Task: estimate the RPBE//rev-vdW-DF2 result for Mo((CH3)3CN)2(N(CH3)2)2 adsorbed on Mo(110) precovered with 14.3 Zn per nm² (cell cross-section 1.75 nm^2) (remark: the same calculation in rev-vdW-DF2 missed its lab check on clean surfaces; it binds differently on the clean surface).
Answer: change in adsorption energy from the clean surface (positive if weaker) 1.97 eV

Q: What does rev-vdW-DF2 give for Ru(cyclo[CH2CHCHCHCHCH])(CO)3 adsorbed on Ru(0001) precovered with 10.1 O per nm² (cell cross-section 1.59 nm^2) (remark: this method missed its lab check on clean surfaces; an adsorbed state may be short-lived)?
A: The change in adsorption energy from the clean surface (positive if weaker) is 2.57 eV.